DFT results

Nb5Pd2 (I4/mmm), (100) facet, 8.2 Å thick film
functional: MS-PBEl
density of states N(E) averaged over approximately E_F ± 0.2 eV: 1.036 states/eV per atom

Ca3Mg2Al7, (100) film, about 14 Å thick, orientation given in the ordered crystal's axes, with tin in place of the outermost aluminum
functional: DFT-HSE06
remark: doubtful: a label or description may not fit the structure that was computed
density of states N(E) averaged over approximately E_F ± 0.2 eV: 0.343 states/eV per atom

TiMo3 (Immm), (010) facet, 4.4 Å thick film
functional: DFT-HSE06
density of states N(E) averaged over approximately E_F ± 0.2 eV: 0.992 states/eV per atom

Ta4AuC2As (P-6m2)
functional: DFT-r2SCAN
density of states N(E) averaged over approximately E_F ± 0.2 eV: 0.297 states/eV per atom

CoCu (P4/nmm), (100) facet, 3.6 Å thick film
functional: DFT-PBEsol
density of states N(E) averaged over approximately E_F ± 0.2 eV: 0.934 states/eV per atom
degree of spin polarisation around E_F: -61.60 %
largest atomic spin magnetic moment: 1.766 μ_B

Pt4Pd3 (Immm)
functional: DFT (LDA)
density of states N(E) averaged over approximately E_F ± 0.2 eV: 1.992 states/eV per atom

TiMo4 (R-3m), (0001) facet, 9.1 Å thick film
functional: HLE17
density of states N(E) averaged over approximately E_F ± 0.2 eV: 0.731 states/eV per atom

ScZrZn3 (Cmcm), (001) facet, 8.5 Å thick film
functional: SG4
density of states N(E) averaged over approximately E_F ± 0.2 eV: 1.362 states/eV per atom

CaCu2P2 (P4/nmm)
functional: DFT-r2SCAN
density of states N(E) averaged over approximately E_F ± 0.2 eV: 0.305 states/eV per atom

MgLa2Al (P4/mmm), (110) facet, 8.0 Å thick film
functional: r2SCAN+D3(BJ)-ATM
remark: doubtful: the cells may differ in a second way, such as a distortion that only some of them made, so their differences needn't come from the stated change
density of states N(E) averaged over approximately E_F ± 0.2 eV: 0.927 states/eV per atom

NbGe2 (P6422)
functional: OFR2
density of states N(E) averaged over approximately E_F ± 0.2 eV: 0.402 states/eV per atom

Ca2Pd2In3, (110) film, about 8 Å thick (on the ordered crystal's own axes), with Ba for the outermost Ca
functional: BEEF-vdW
remark: doubtful
density of states N(E) averaged over approximately E_F ± 0.2 eV: 0.574 states/eV per atom

TaW4 (I4/m)
functional: DFT-r2SCAN
density of states N(E) averaged over approximately E_F ± 0.2 eV: 0.347 states/eV per atom

HfTaSi2C4 (P3m1)
functional: DFT-r2SCAN
density of states N(E) averaged over approximately E_F ± 0.2 eV: 0.359 states/eV per atom

Sc2FeIn (P4/mmm), (110) surface, 9.0 Å film
functional: DFT-r2SCAN
remark: doubtful
density of states N(E) averaged over approximately E_F ± 0.2 eV: 0.865 states/eV per atom

CoNi4 (I4/m)
functional: DFT-PBEsol
density of states N(E) averaged over approximately E_F ± 0.2 eV: 1.313 states/eV per atom
degree of spin polarisation around E_F: -73.82 %
largest atomic spin magnetic moment: 1.746 μ_B

CaLaPdAu (F-43m), (110) facet, 7.6 Å thick film
functional: DFT-r2SCAN
density of states N(E) averaged over approximately E_F ± 0.2 eV: 0.727 states/eV per atom

Pd3S (Cmcm), (100) facet, 3.7 Å thick film
functional: v2-sregTM
density of states N(E) averaged over approximately E_F ± 0.2 eV: 1.000 states/eV per atom

Ni3Sn2 (R-3m), (10-11) facet, 4.4 Å thick film
functional: DFT-HSE06
density of states N(E) averaged over approximately E_F ± 0.2 eV: 0.726 states/eV per atom

PdIrTe3 (Cmc21), (010) surface, 10.4 Å film
functional: DFT-r2SCAN
density of states N(E) averaged over approximately E_F ± 0.2 eV: 0.646 states/eV per atom

FePt2Ni (I-4m2), (100) facet, 5.6 Å thick film
functional: AM05
density of states N(E) averaged over approximately E_F ± 0.2 eV: 1.254 states/eV per atom
largest atomic spin magnetic moment: 3.216 μ_B

NbMo3 (R-3m), (0001) facet, 4.6 Å thick film
functional: DFT-PBEsol
density of states N(E) averaged over approximately E_F ± 0.2 eV: 1.228 states/eV per atom

Heusler ScPd2Pb
functional: DFT-r2SCAN
density of states N(E) averaged over approximately E_F ± 0.2 eV: 0.457 states/eV per atom
average electron speed at the Fermi level: 5.771 10⁵ m/s

MoFe2Pt3 (P4/mmm)
functional: OFR2
density of states N(E) averaged over approximately E_F ± 0.2 eV: 0.621 states/eV per atom
degree of spin polarisation around E_F: -19.71 %
largest atomic spin magnetic moment: 3.049 μ_B

Ti3MoRh (Cmcm), (001) facet, 8.8 Å thick film
functional: DFT-PBEsol
density of states N(E) averaged over approximately E_F ± 0.2 eV: 0.916 states/eV per atom

Fe2Rh6B (Fm-3m), (111) facet, 17.9 Å thick film
functional: DFT-r2SCAN
density of states N(E) averaged over approximately E_F ± 0.2 eV: 0.715 states/eV per atom
degree of spin polarisation around E_F: 9.54 %
largest atomic spin magnetic moment: 3.571 μ_B

NbCoP (Pnma), (010) facet, 3.6 Å thick film
functional: mBEEF
density of states N(E) averaged over approximately E_F ± 0.2 eV: 0.613 states/eV per atom

MoCu (P4/mmm)
functional: r2SCAN+rVV10
density of states N(E) averaged over approximately E_F ± 0.2 eV: 0.671 states/eV per atom
average electron speed at the Fermi level: 5.853 10⁵ m/s

ScZrSe, (101) film, around 10 Å in thickness, indices relative to the ordered structure's axes
functional: vdW-DF2
density of states N(E) averaged over approximately E_F ± 0.2 eV: 1.020 states/eV per atom

FeCo5Al6 (Cmmm), (010) facet, 6.0 Å thick film
functional: DFT-PBEsol
density of states N(E) averaged over approximately E_F ± 0.2 eV: 1.035 states/eV per atom
degree of spin polarisation around E_F: -47.03 %
largest atomic spin magnetic moment: 1.569 μ_B

Zr2Ti3N5 (Immm), (010) surface, 6.6 Å film
functional: HISS
remark: doubtful
density of states N(E) averaged over approximately E_F ± 0.2 eV: 0.326 states/eV per atom

Ti2PdCu2Zn2 (R-3m)
functional: DFT-PBEsol
density of states N(E) averaged over approximately E_F ± 0.2 eV: 0.467 states/eV per atom
degree of spin polarisation around E_F: 2.28 %
largest atomic spin magnetic moment: 0.421 μ_B